{"formula": "Si(100)-(2×1), with one H on each dimer atom", "case": "etch step (*Si)2(*SiH)Si(OH) + HF(g) → (*Si)2SiF(OH) + *SiH2 (HF breaking the Si-Si dimer bond), 1.18 nm² cell", "xc": "HSE06-D3(BJ)//r2SCAN+rVV10", "remark": "r2SCAN+rVV10 missed its lab check on barriers", "Ea from the adsorbed state [eV]": 1.71, "ETS relative to the separated reactants [eV]": 1.22, "Ea,rev [eV]": 2.61}
{"formula": "OH-terminated α-cristobalite SiO2(101), 4.9 single SiOH/nm²", "case": "reaction Al-O-H* + HfCl4 → Al-O-HfCl3* + HCl (next cycle's ligand exchange; following O-H* + AlMe3 → O-AlMe2* + CH4 and then O-AlMe2* + H2O → O-AlMe(OH)* + CH4 and then O-AlMe(OH)* + H2O → O-Al(OH)2* + CH4; the grafted Al is bonded to one O and one OH of the surface), 1.63 nm² cell", "xc": "r2SCAN+rVV10", "remark": "this method missed its lab check on barriers", "Ea from the adsorbed state [eV]": 1.10, "TS energy vs. separated reactants [eV]": -0.70, "reverse reaction barrier relative to the adsorbed product state [eV]": 0.01, "Ea,overall incl. desorption (largest energy increase from any state to a later one) [eV]": 1.38}